When Nb₂HfTe₆ [#162] is calculated with r2SCAN+D3(BJ), the volume is 28 Å^3/atom.